When gaseous TaClBr (name: bromochlorotantalum) is calculated with ωB97X-D3(BJ) (remark: a ground state's spin is unsure), the harmonic frequency ω_1 (of 4 modes, lowest first) is 20 1/cm, the harmonic frequency ω_2 (of 4 modes, lowest first) is 21 1/cm, the harmonic frequency ω_3 (of 4 modes, lowest first) is 264 1/cm and the harmonic frequency ω_4 (of 4 modes, lowest first) is 392 1/cm.
When the isolated neutral Ca–Xe diatomic system (lowest electronic state found, spin-unrestricted) is calculated with scalar-relativistic r2SCAN, the net unpaired electron count at an internuclear distance of 0.7 Å is 0.00, the net unpaired electron count at an internuclear distance of 0.8 Å is 0.00, the net unpaired electron count at an internuclear distance of 0.9 Å is 0.00, the net unpaired electron count at an internuclear distance of 1 Å is 0.00, the net unpaired electron count at an internuclear distance of 1.1 Å is 4 and the net unpaired electron count at an internuclear distance of 1.2 Å is 4.